formula & symmetry & system & theory & remark & result \\
\hline
CH$_4$* → CH$_3$* + H* on Rh(111) already carrying 4.0 × 10¹⁴ CHC/cm² & - & 1.01 nm² surface supercell & rev-vdW-DF2 & not checked against measurements; the surface itself rearranges; the layer rearranges into a lower form than its reference & surface reaction energy ΔE, each adsorbate in its own cell 0.17 eV \\
near-interface N_O plus F in an a-Al$_2$O$_3$/a-InGaZnO$_4$ stack & - & 2.5 Å into the a-InGaZnO$_4$ from interface 1 & HISS & one site in one model; includes a wider rearrangement of the stack; the same calculation in HSE06 missed its lab check & trap energy E$_T$ − E$_V$ for the +2/+1 transition, with respect to the a-InGaZnO$_4$ valence band 1.71 eV \\
R-stacked bilayer of trigonal prismatic MoS$_2$ with the top-layer anions directly above the bottom-layer metal atoms & - & layers pressed together at 0.5 GPa, registry given from bottom to top, anions as capital letters & optB86b-vdW & not checked against measurements & potential step ΔV (upper minus lower vacuum) -67.6 mV; interlayer shear mode (SM) frequency for rigid layers 24.1 cm-1; rigid-layer LBM frequency 40.1 cm-1; splitting between the two highest valence bands at K 73 meV; atom-averaged electrostatic potential of the upper layer minus that of the lower layer -65.4 mV \\
bare Ru(0001) & - & reaction Ru(EtCp)2 → C14H17Ru* + H* (by C-H scission; Ru(EtCp)2 = bis(ethylcyclopentadienyl)ruthenium) at a full inhibitor layer of acetylacetone (enol) (bound by Hacac → C5H7O2* + ½ H2; 2.5 per nm²), 1.57 nm² cell, gas at 10 Pa & transition-state theory on r2SCAN+rVV10 & not checked against measurements; from a constrained structure, not a true saddle; the inhibitors move aside, over an unknown barrier; with estimated vibrations & Arrhenius activation energy of the surface reaction starting from the adsorbed state at 250 °C 0.65 eV; log10 A (s⁻¹), reaction from the adsorbed state, 250 °C 12.8; log10(k/s⁻¹) from the adsorbed state at 250 °C 6.6; log10 of the reverse rate constant in s⁻¹ at 250 °C 7.7; log10 of the reaction probability per impingement at T = 250 °C -3.7 \\
gas-phase dissociative ionization e⁻ + Ru(cod)(CO)2 → Ru(CO)2⁺ + cod + 2 e⁻ & - & cod: 1,5-cyclooctadiene & PBE0-D3(BJ)//ωB97X-D3(BJ) & not checked against measurements & thermochemical threshold at 0 K 10.19 eV \\
MnBr(CO)3 → Mn(CO)3 + Br (gas phase) & - & - & r2SCAN-D4//ωB97X-D3(BJ) & not checked against measurements & BDE(0 K) 3.80 eV \\
HfCl$_4$/GaAs(110) adsorption system with a bare substrate & - & adsorbed without dissociation, 0.74/nm² & r2SCAN+rVV10 & this method missed its lab check & E$_{slab}$+ads − E$_{slab}$ − E$_{ads}$,free -1.18 eV \\
α-cristobalite SiO2(101) with 4.9 single silanols per nm² & - & C atom (in C2H5F4W; bonded to 2 H, C and W) of the adsorbed product of the step O-WF5* + BEt3 → O-WEtF4* + BEt2F (earlier: WF6 binds at O-H and loses F as HF), coverage 0.61 per nm² & PBEsol ΔSCF on r2SCAN+rVV10 geometries & its lab check passed, but had no case like this; the product may have lower forms & C 1s XPS peak position on a binding-energy scale zeroed at the adsorbate-free surface's vacuum level and calibrated with one measured line 289.99 eV \\
Nb & Im-3m & Cu migration by the interstitial mechanism & PBEsol on r2SCAN geometries & not checked against measurements & formation energy of the highest transition state for Cu migration, referenced to bulk Cu 3.09 eV \\
amorphous Al2O3 with 7.2 OH per nm² & - & reaction [C2H3O2]* + MoCp2H2 → H* + [C2H3O2]MoH(C5H5)2* (MoCp2H2 = bis(cyclopentadienyl)dihydridomolybdenum) at a full inhibitor layer of acetic acid (bound by AcOH + OH* → C2H3O2* + H2O; 5.4 per nm²), less one molecule per cell,, 1.11 nm² cell & rev-vdW-DF2//r2SCAN+rVV10 & not checked against measurements; one patch of a glass that a learned potential made; the reference layer relaxed to a lower form; the slab has a lower form & energy change of reaction from isolated reactants to adsorbed products 1.26 eV \\
a-InGaZnO (In:Ga:Zn = 2:1:1) & - & In atom (bonded to 5 O; to 6 O without the defect; 3.98 Å from the defect) at an O vacancy holding two H (charge 0; as two H on metals; the missing O was bonded to 3 In and 1 Zn; nearest metals In at 2.0 Å, In at 2.2 Å, In at 2.3 Å, Zn at 3.1 Å and Ga at 3.6 Å) & LAK on r2SCAN geometries & such values missed their lab check, which had only other elements; a learned potential made the glass & ¹¹⁵In NMR quadrupolar coupling parameter C_Q 412 MHz \\
polar orthorhombic (Pca21) ZrO2 with Y on 6.25% of the cation sites and Ta on 6.25% of the cation sites & - & stress-free, one quasi-random Zr28Y2Ta2O64 cell, uniform polarization reversal through the tetragonal structure & HSE06 on r2SCAN+rVV10 geometries & - & theoretical E$_{gap}$ (at the transition state) 5.4 eV \\
gas-phase reaction ZrEt4 + NH3 → ZrEt3(NH2) + C2H6 & - & - & transition-state theory on CCSD(T)//PBE0-D3(BJ) & not checked against measurements; the barrier from the reactants' complex may be much higher & log10 of the pseudo-first-order rate constant in s⁻¹ at 100 Pa of co-reactant and 200 °C -1.1; log10 of the pseudo-first-order rate constant in s⁻¹ at 100 Pa of co-reactant and 300 °C -0.6; log10 of the pseudo-first-order rate constant in s⁻¹ at 100 Pa of co-reactant and 400 °C -0.3 \\
gas-phase reaction Ge(NEtMe)4 + H2S → Ge(NEtMe)3(SH) + HNEtMe & - & - & r2SCAN-D4//PBE0-D3(BJ) & not checked against measurements & enthalpy of reaction at 298 K -35.1 kJ/mol \\
gaseous LaBr2 & - & name: lanthanum dibromide & PBE0-D3(BJ)//ωB97X-D3(BJ) & not checked against measurements & adiabatic ionization energy 5.94 eV; E(neutral) − E(anion) with both at the neutral equilibrium geometry 1.13 eV; AEA 1.21 eV; anion VDE 1.29 eV \\
monoclinic hafnium(IV) oxide & P2$_1$/c & Fe$_{i}$ center, Δμ$_i$ = 0 for all elements, relative to the elemental phases & r2SCAN with HSE06 band edges & a lower state may be missing; not checked against measurements & ΔH$_f$ (E$_F$ = E$_{VBM}$ + E$_g$/2) 2.30 eV; lowest-formation-energy charge state at midgap 2 e \\
SiH$_2$Cl$_2$* → SiHCl$_2$* + H* on Si/Ti-terminated Ti$_5$Si$_3$(0001) & - & - & harmonic transition-state theory on r2SCAN+rVV10//rev-vdW-DF2 & the same calculation in rev-vdW-DF2 missed its lab check on barriers; the saddle has no imaginary mode on a rigid slab; run without spin, with rev-vdW-DF2's change with spin added; the program warned about an electronic state; it probably has a faster way to split & common logarithm of the reaction probability per molecule striking the surface from the gas at 300 °C 0.0 \\
the gas-phase dissociative ionization e⁻ + GaCl(NMe2) → Ga(NMe2)⁺ + Cl + 2 e⁻ & - & - & PBE0-D3(BJ)//ωB97X-D3(BJ) & not checked against measurements & thermochemical threshold at 0 K 9.83 eV \\
bare W(110) surface & - & reaction Mo(NtBu)2(NMe2)2 → Mo(NtBu)(NMe2)2* + NtBu* (Mo(NtBu)2(NMe2)2 = bis(tert-butylimido)bis(dimethylamido)molybdenum) at a full inhibitor layer of aniline (bound by aniline → C6H6N* + ½ H2; 2.0 per nm²), 1.48 nm² surface unit cell & r2SCAN+rVV10 & an unconfirmed saddle & Mo–N distance between the reacting atoms in the transition state 3.04 Å; Mo–W distance between the reacting atoms in the transition state 3.89 Å; N–W distance between the reacting atoms in the transition state 1.84 Å \\
P42/mnm SnO$_2$ with [As_Sn] = 1.1×10²¹ cm⁻³ (4.17% of Sn sites) & - & periodic dopants in charge state q = 0, undoped lattice parameters from r2SCAN, w/o SOC & r2SCAN meta-GGA & the same calculation in HSE06 missed its lab check; the mass is rough, as the band is strongly mixed & optical (conductivity) effective mass of electrons 0.433 m_e; unscreened free-carrier plasma energy 1.91 eV \\
Hf$_{0.5}$Zr$_{0.5}$O$_2$ (Pca2₁) doped with Ti at 3.12% of the cation sublattice & - & zero stress, single Zr$_{16}$Hf$_{15}$TiO$_{64}$ SQS, homogeneous polarization switching via Pbcm, O ions crossing the cation planes & r2SCAN+rVV10 & - & mean anion travel with respect to the cation sublattice 0.694 Å; effective charge per anion over the polarisation reversal path -2.03 e \\
[CeF(H2O)7]²⁺ = [CeF(OH)(H2O)5]⁺ + H2O + H⁺ (aqueous) & - & - & ωB97M-V/SMD//B3LYP-D4 with no outer waters and a literature proton hydration energy & this method missed its lab check; the method's mean absolute error on like measurements is 4.1 log units & dissociation constant (pKa, 25 °C) 10.9; standard Gibbs free energy change for the reaction at 25 °C 62.3 kJ/mol \\
V_O at the 180° (010) domain wall in orthorhombic Pca2_1 Hf$_{0.5}$Zr$_{0.5}$O$_2$ & - & with the tetragonal pattern kept and the polar layers in register, cations ordered in planes that alternate along c, at +1% biaxial strain across the polar axis, charge +2, defect at (0.25, 0.75, 0.25) of the non-polar parent's cell, 3-fold O site, one defect per 53 Å² of wall & r2SCAN on r2SCAN+rVV10 geometries & not checked against measurements; the periodic cell distorts the wall's potential step; the wall slides freely from some places; the wall is held partway through a step, so it depends on the defects' spacing; uncorrected for its images' field, which can attract the wall & defect-to-DW binding energy (positive means attraction) 0.468 eV \\
a-Si$_3$N$_4$ with 4.3 NH$_2$/nm² and 4.3 NH/nm² & - & I atom (in HfI3; bonded to Hf; one of 3 alike) of reacted HfI4 (split into HfI3 (on N) and I (on Si)), surface concentration Γ = 0.86 nm⁻² & HSE06 ΔSCF on r2SCAN+rVV10 geometries & not checked against measurements; one small patch, and a learned potential made the glass; the surface is metastable, as it has a lower form; other products may be lower & ΔBE(I 3d5/2) vs. I bonded to Hf in HfI$_4$(g) -3.89 eV \\
F on O's site in amorphous In-Zn oxide (In:Zn = 5:1) & - & mean over sites & HSE06 (relaxed in HSE06) & a learned potential made the glass; not checked against measurements; the sites that gave a value needn't be typical & O-vacancy filling reaction energy vs. ½F$_2$ (q$_{empty}$ = +2, q$_{filled}$ = +1, E$_F$ at CBM, favorable below zero) -3.91 eV; O-vacancy filling reaction energy vs. ½F$_2$ (q$_{empty}$ = 0, q$_{filled}$ = +1, E$_F$ at CBM, favorable below zero) -4.99 eV \\
an adatom of Ru on free-standing monolayer 2H-WSe2 & - & - & rev-vdW-DF2 & the same atoms are lower as another defect; such values missed their lab check & (0/+) CTL above the VBM 0.07 eV; (0/+) CTL below the CBM 1.53 eV; absolute (+1/0) transition level (vacuum level = 0) -5.24 eV; (−/0) CTL above the VBM 1.26 eV; (−/0) CTL below the CBM 0.33 eV; absolute (0/-1) transition level (vacuum level = 0) -4.05 eV \\
bixbyite yttrium sesquioxide & - & Ru$_{Y}$ center, Wyckoff 8a site with 6 O neighbours, mean distance 2.28 Å, under the most favourable growth conditions, Δμ_Ru = 0 eV and Δμ_Y = -6.8 eV relative to the elemental phases & r2SCAN with HSE06 band edges & not checked against measurements & ΔH$_f$ (E$_F$ = E$_{VBM}$ + E$_g$/2) 1.36 eV \\
polar o-ZrO$_2$ with 6.25% of the cations replaced by Gd and 1.56% of the O sites left vacant as compensation & - & one Zr$_{30}$Gd$_2$O$_{63}$ quasi-random supercell as a single-domain (111) film, equibiaxial strain of +2%, Voigt axes set with 1 on the long axis and 3 on the polarization vector counted from the fluorite structure & DFT (PBEsol) & not checked against measurements & piezoelectric tensor element e31 -1.31 C m⁻²; piezoelectric tensor element e32 -1.69 C m⁻²; piezoelectric tensor element e15 -0.09 C m⁻²; piezoelectric tensor element e24 0.97 C m⁻² \\
Si-terminated tetragonal MoSi$_2$(112) surface with one Si atom at 4.4 Å depth replaced by Nb & - & - & r2SCAN+rVV10 on rescaled rev-vdW-DF2 geometries & the same calculation in rev-vdW-DF2 missed its lab check on pure metals & reaction energy ΔE for host + Nb(s) → Nb-substituted host + Si(s) 1.67 eV \\
reaction MoCp(CO)2(NO)(g) + 3/2 O2(g) → Mo(s) + HCN(g) + 6 CO(g) + 2 H2(g) & - & - & ωB97M-V with measured sublimation enthalpies & this method missed its lab check & ΔH$_{rxn}$(298 K) -3.75 eV \\
gas-phase dissociative electron attachment e⁻ + PH2(OEt) → PH(OEt) + H⁻ & - & - & CCSD(T)//ωB97X-D3(BJ) & not checked against measurements & thermochemical threshold at 0 K 2.59 eV \\
one Cu atom on free-standing single-layer h-BN with one missing B atom, under 2% biaxial tensile strain & - & at the energy maximum along the penetration reaction coordinate & r2SCAN+rVV10 & - & distance from the sheet's mid-plane 0.00 Å; Cu Bader charge 1.03 e; site-projected moment of Cu (Hirshfeld scheme) 0.82 μ_B; total magnetic moment 2 μ_B; nearest-neighbour Cu–N distance 1.75 Å; energy penalty for distorting the sheet 0.30 eV \\